Simulation summary

Within r2SCAN, the (100) surface of GaSb in I-4m2 (13.6 Å film) is found to have a surface energy γ of 0.42 J/m^2.
The (100) surface of IrPtGeSi in Pmn21 (7.2 Å film) was studied in optB88-vdW (remark: doubtful: it includes the strain energy of another functional's geometry), where its surface energy γ equals 1.76 J/m^2.
MnP-type ruthenium arsenide (001) (12.7 Å thin film) was studied in SevenNet-l3i5 (machine-learned potential), where its surface energy γ equals 1.04 J/m^2.
Within SevenNet-l3i5 (machine-learned potential), orthorhombic intermetallic PtNi2 (100) in Immm (4.0 Å thin film) is found to have a surface energy γ of 2.23 J/m^2.
Within PBE+D4, rhombohedral BAlAsBi (11-20) in R3m (7.9 Å thin film) (remark: doubtful: it includes the strain energy of another functional's geometry) is found to have a surface energy γ of 0.89 J/m^2.
Within SevenNet-0 (machine-learned potential), trigonal In2AlSb2As (11-20) in P3m1 (6.6 Å thin film) is found to have a surface energy γ of 0.37 J/m^2.
A (100) slab of monoclinic indium copper oxide (InCu3O2) in P2 (9.1 Å thin film) was studied in PBE+U (remark: doubtful: it includes the strain energy of another functional's geometry), where its surface energy γ equals 0.47 J/m^2.
Within EAM (force field), monoclinic intermetallic Pd2Ni3 (100) in C2/m (11.0 Å thin film) is found to have a surface energy γ of 1.83 J/m^2.